Q: What does r2SCAN (VASP) give for substitutional O on the Sb sublattice at an anti-phase boundary on (110) in GaSb (F-43m, no. 216) (charge q = +1, vs. the same site in the bulk crystal) (remark: not checked against measurements; the charge may not stay on the guest; may be too low, as whole planes slid)?
A: The site energy (1.2 Å from the fault's middle, beside 3 Ga and 1 Sb) is 0.060 eV, the site energy (3.2 Å from the fault's middle, beside 4 Ga) is -0.065 eV and the site energy (5.4 Å from the fault's middle, beside 4 Ga) is -0.002 eV.